Crystal  System  Theory  Remark  Result
anatase titanium dioxide  aluminum-fluorine pair (Al_Ti–F_O), charge 0, atom: Ti with 5 O at 1.83 to 1.98 Å and 1 F at 2.09 Å, 2.1 Å from the defect  r²SCAN ΔSCF  such values missed their lab check, which had only other elements  core-level Ti 2p binding-energy shift (relative to the perfect crystal) 0.03 eV; initial-state part of the Ti 2p shift (relative to the perfect crystal) -0.02 eV; final-state (screening) part of the Ti 2p shift (relative to the perfect crystal) 0.05 eV
amorphous HfO2 layer between (001)-oriented TiN electrodes with an additional 5.2 oxygen atoms per square nanometre  Ti atom (bonded to 5 N at 2.00 to 2.13 Å and 1 F at 2.17 Å; bonded to the added F; 4.1 Å into the electrode from the electrode's outer plane) at interstitial F (2.3 Å into the electrode from the electrode's outer plane) in a stack  PBEsol ΔSCF on r²SCAN geometries  atoms' shifts narrowly missed their lab check; one small model of the interface; the stack has a lower, rebuilt form; includes a wider rearrangement of the stack; atoms move off their sites; a lower structure may be missing  core-level Ti 2p binding-energy shift (relative to the same atom without the defect) -0.09 eV; initial-state part of the Ti 2p shift (relative to the same atom without the defect) -0.07 eV; final-state (screening) part of the Ti 2p shift (relative to the same atom without the defect) -0.02 eV
amorphous layers of HfO2 and SiO2 between TiN(001) contacts with 1.7 × 10¹⁴ cm⁻² of additional oxygen  Ti atom (bonded to 5 N at 2.00 to 2.14 Å and 1 H at 2.22 Å; bonded to the added H; in the electrode's outer plane against the amorphous HfO2) at H on O's site (2.1 Å into the amorphous HfO2 from the electrode's outer plane) in a stack  LAK ΔSCF on r²SCAN geometries  atoms' shifts narrowly missed their lab check; one small model of the interface  core-level Ti 2p binding-energy shift (relative to the same atom without the defect) -0.32 eV
orthorhombic Hf0.5Zr0.5O2 sandwiched between two TiN(111) electrodes with 5.6 extra O/nm²  Ti atom (bonded to 3 N at 1.99 to 2.09 Å, 2 O at 2.15 Å and 1 F at 2.42 Å; bonded to the added F; in the electrode's outer plane that the polarization points away from) at F on O's site (1.3 Å outside the electrode's outer plane that the polarization points away from) in a stack  r²SCAN ΔSCF  atoms' shifts narrowly missed their lab check; one small model of the interface; the oxide has a head-to-head domain wall  core-level Ti 2p binding-energy shift (relative to the same atom without the defect) -0.22 eV
antiferrodistortive strontium titanate  oxygen vacancy defect (Vac_O), charge +2, on the O site with 2 Ti at 1.96 Å and 4 Sr at 2.76 Å, atom: Ti with 5 O at 1.78 to 1.94 Å, 2.1 Å from the defect  HSE06 ΔSCF on r²SCAN geometries  such values missed their lab check, which had only other elements  core-level Ti 2p binding-energy shift (relative to the perfect crystal) -0.32 eV